Simulation summary

InGaZnO4 in the amorphous phase, O atom (bonded to 2 In, 1 Ga and 1 Zn at 1.86 to 2.29 Å), quenched sample no. 1, free of defects
functional: r²SCAN
remark: such values missed their lab check; a learned potential made the glass
¹⁷O quadrupolar coupling constant C_Q: -2.14 MHz
η (EFG): 0.65